First-principles data

## monoclinic lutetium vanadate in C2/c, No. 15, Ir<sub>V</sub> defect, 1 in every 4 substituted
OFR2 results
total spin moment m<sub>s</sub> of the cell: 1.999 μ_B
maximum spin magnetic moment on a single atom: 1.019 μ_B

## monoclinic YDS in P2<sub>1</sub>/m, No. 11, Lu<sub>Y</sub> defect, 1 in every 8 substituted
HSE06 results
calculated largest spacing between adjacent energy levels near the Fermi level: 7.038 eV
calculated HOMO-LUMO gap: 7.038 eV

## (100) tetragonal LaAg<sub>2</sub>Al<sub>2</sub> surface in P4/nmm, No. 129, t<sub>film</sub> = 8.8 Å
r2SCAN results
near-Fermi-level density of states (DOS, window half-width ≈ 0.2 eV): 0.552 states/eV per atom

## trigonal Ba<sub>2</sub>Rh in P-3m1, No. 164
LDA results
near-Fermi-level density of states (DOS, window half-width ≈ 0.4 eV): 0.583 states/eV per atom

## hexagonal InGaO3 in P63/mmc, V substituting for Ga, 1 in 6
MS1 results
calculated largest spacing between adjacent energy levels near the Fermi level: 2.154 eV
calculated HOMO-LUMO gap: 0.000 eV
measured: undoped InGaO3 (β-Ga2O3 type, C2/m): band gap = 3.3 eV (approximate)

## Ca5Si2Bi in Fmmm, neutral Ca-on-Bi antisite, 32-atom cell
OFR2 results
near-Fermi-level density of states (DOS, window half-width ≈ 0.4 eV): 0.414 states/eV per atom

## Zr3Ag3S8 in R-3m, Sn substituting for Zr, 1 in 6
HSE06 results
remark: doubtful: it includes the strain energy of another functional's geometry
substitutional energy: 4.00 eV

## IrCuZnGa, slab model of the (100) surface, ~10 Å thick, outermost Cu replaced by Ag
HSE06 results
work function Φ: 4.42 eV

## (10-10) hexagonal Fe<sub>3</sub>Pt surface in P6<sub>3</sub>/mmc, No. 194, t<sub>film</sub> = 11.2 Å
MEAM (force field) results
specific surface energy: 2.41 J/m²

## tetragonal YSc<sub>4</sub> in I4/m, No. 87
PBEsol results
atomic volume: 24.9 A^3/atom

## monoclinic ordered VSnS<sub>2.5</sub>Se<sub>1.5</sub> in Pm, No. 6, Cl<sub>Se</sub> defect (site 2 of 3), 1 in every 6 substituted
rVV10 results
remark: doubtful: the cells may differ in a second way, such as a distortion that only some of them made, so their differences needn't come from the stated change
near-Fermi-level density of states (DOS, window half-width ≈ 0.4 eV): 0.485 states/eV per atom
spin polarisation in the vicinity of the Fermi level: 55.16 %

## LaScCu4 in P6/mmm, (10-10) slab, 11.0 Å thick
PBEsol results
work function Φ: 4.17 eV